At the DFT-r2SCAN level, Au<sub>2</sub>SnP<sub>2</sub> (space group No. 164) shows an electronic DOS in a window of about ±0.2 eV centered on the Fermi energy of 0.439 states/eV per atom.
At the EAM (force field) level, Ti<sub>2</sub>Au<sub>3</sub> (space group No. 63) (remark: without LO-TO splitting) shows a maximum zone-center phonon frequency (no LO-TO splitting) of 215 cm-1.